LAK on r2SCAN geometries gives a Ga atom (neighbours O at 1.86, 1.87 and 1.89 Å; H at 1.52 Å; nearest metal Ga at 3.03 Å; 1.52 Å from the defect) at an O vacancy holding one H (charge -1; as H on metal; the missing O was bonded to 3 Ga; nearest metals Ga at 2.0 Å, Ga at 2.0 Å, Ga at 2.6 Å, In at 3.2 Å and Ga at 3.3 Å) in indium gallium oxide (amorphous, 1 In per 2 Ga) (remark: such values missed their lab check; a learned potential made the glass; metals trap two of the electrons, and in HSE06 such forms are almost never as stable as charge +1) a gallium-71 quadrupolar coupling C_Q of -27.9 MHz and an electric-field-gradient (EFG) asymmetry η of 0.07. HSE06 on r2SCAN geometries predicts that a Ga atom (neighbours O at 1.83, 1.89 and 1.90 Å; H at 1.53 Å; nearest metal Ga at 2.88 Å; 1.53 Å from the defect) at interstitial H (charge -1; as H on metal; nearest metals Ga at 1.5 Å, In at 2.5 Å, Ga at 2.6 Å, Ga at 3.1 Å and In at 3.4 Å) in amorphous In-Ga oxide (In:Ga = 2:1) (remark: such values missed their lab check; a learned potential made the glass; usually not the lowest form at this charge; includes a lasting rearrangement of the glass) has a gallium-71 quadrupolar coupling C_Q of -29.8 MHz and an electric-field-gradient (EFG) asymmetry η of 0.27.